{"compound": "TiNb6Ga", "space_group": "Amm2", "method": "PET-OMat-S (machine-learned potential)", "min. optical phonon freq. at Γ (imag. as negative) [1/cm]": 100.3}
{"compound": "cubic MgYScAl", "space_group": "F4̄3m", "method": "SevenNet-0 (machine-learned potential)", "min. optical phonon freq. at Γ (imag. as negative) [1/cm]": 142.3}
{"compound": "WTe3Se8", "space_group": "R-3m", "system": "at 2 GPa", "method": "rVV10", "min. optical phonon freq. at Γ (imag. as negative) [1/cm]": 44.55}
{"compound": "MoGe2C3", "space_group": "P3m1", "system": "on the lattice of MoSi2C3", "method": "DFT-PBEsol", "min. optical phonon freq. at Γ (imag. as negative) [1/cm]": 77.46}
{"compound": "Ba4MgSe5", "space_group": "R-3m", "method": "PET-OMAD-S (machine-learned potential)", "min. optical phonon freq. at Γ (imag. as negative) [1/cm]": 38.85}
{"compound": "rhombohedral CsMg₂Cd₂P₃", "space_group": "R3̄m", "method": "DFT (r2SCAN)", "min. optical phonon freq. at Γ (imag. as negative) [1/cm]": 50.32}
{"compound": "tetragonal SrWO₄", "space_group": "I4₁/a", "system": "lattice fixed to that of BaWO₄", "method": "DFT-PBEsol", "min. optical phonon freq. at Γ (imag. as negative) [1/cm]": 64.27, "average high-frequency dielectric constant": 3.301, "long-wavelength refractive index n∞ averaged over polarisation directions": 1.817, "birefringence n∥ − n⊥ relative to the optic axis": 0.005, "observed": "unstrained SrWO4 (I41/a): refractive index 1.8618 (at 589 nm, in the basal plane)"}
{"compound": "Ba2AgAsO6", "space_group": "I4/m", "method": "DFT (r2SCAN)", "min. optical phonon freq. at Γ (imag. as negative) [1/cm]": 105.9}